compound & space group & case & functional & remark & substitution energy [eV] \\
\hline
Ta$_2$AlC MAX phase & P6$_3$/mmc & Ag$_{Ta}$, 1 in 16 & PET-MAD-S 1.6 (machine-learned potential) & - & 3.2 \\
KAg2AlF6 & R-3 & Pb substituting for Al, 1 in 4 & LDA & doubtful: it includes the strain energy of another functional's geometry & 7.0 \\
Ga$_4$NP$_2$As & Cm & Te$_{P}$ (site 2 of 2), 1 in 8 & LDA & doubtful: it includes the strain energy of another functional's geometry & 1.1 \\
indium nitride & F-43m & Cr$_{In}$, 1 in 16 & HSE06 & doubtful: it includes the strain energy of another functional's geometry & -0.1 \\
B5N4P & Imm2 & O substituting for N (site 2 of 2), 1 in 20 & HSE06 & doubtful: it includes the strain energy of another functional's geometry & 1.6 \\
In$_3$Ga$_5$TeSe$_7$ & P3m1 & Al$_{Ga}$ (site 3 of 5), 1 in 15 & LDA & doubtful: it includes the strain energy of another functional's geometry & -0.4 \\
Ta$_2$Co & I4/mcm & Bi$_{Ta}$, 1 in 16 & OFR2 & doubtful: it includes the strain energy of another functional's geometry & 1.8 \\
Pd$_7$BiAs$_2$ & Fmmm & Au$_{Pd}$ (4-fold site), 1 in 21 & PBEsol & - & 1.1 \\